When a rearranged F-bearing amorphous HfO2 surface in which 3.3 O atoms per nm² have each been replaced by 2 F (A = 1.20 nm² per surface cell) is calculated with r2SCAN+rVV10 (remark: a rebuilt layer, which a real surface needn't reach; one patch of a glass that a learned potential made; the slab may be too thin), the vacuum-level shift ΔE_vac from the unmodified surface, with the slab-interior potential as reference is 0.51 eV.
When HF/MgO(100) (17.0 molecules nm⁻² adsorbed on the clean surface) (A = 1.41 nm² per surface cell) is calculated with r2SCAN+rVV10 (remark: a rebuilt layer, which a real surface needn't reach), the vacuum-level shift ΔE_vac from the unmodified surface, with the slab-interior potential as reference is 2.29 eV.
When Si0.5Ge0.5(100)-(2×1), with one H on each dimer atom, after replacing 6.5 H per nm² by Br (A = 1.23 nm² per surface cell) is calculated with RPBE//r2SCAN+rVV10 (remark: one random arrangement of the alloy; r2SCAN+rVV10 missed its lab check on level shifts), the vacuum-level shift ΔE_vac from the unmodified surface, with the slab-interior potential as reference is 0.96 eV.
When fluorinated bixbyite In2O3(111), with 3.4 bridging F per nm², after adsorbing 2.3 HF per nm² (1.78 nm² cell) is calculated with rev-vdW-DF2//r2SCAN+rVV10 (remark: a rebuilt layer, which a real surface needn't reach), the vacuum-level shift ΔE_vac from the unmodified surface, with the slab-interior potential as reference is 0.18 eV.